Calculated properties

Compound; Symmetry; System; Theory; Result
orthorhombic HfNbSiGe; Pmm2; lattice fixed to that of TiNbSiGe; PBE; density of states within about 0.2 eV of the Fermi level 0.455 states/eV per atom
tetragonal HfZrN2; P4/mmm; -; RPBE; "density of states within about 0.2 eV of the Fermi level 0.328 states/eV per atom; mean Fermi velocity 9.622 10⁵ m/s"
L12 PtNi3; Pm-3m; at 2 gigapascals; PBE; "density of states within about 0.2 eV of the Fermi level 1.567 states/eV per atom; spin polarisation near the Fermi level -69.37 %; largest spin moment on one atom 0.721 μB"
orthorhombic CrGe2Se3; Immm; -; LDA; "density of states within about 0.2 eV of the Fermi level 0.264 states/eV per atom; spin polarisation near the Fermi level 99.84 %; largest spin moment on one atom 3.824 μB"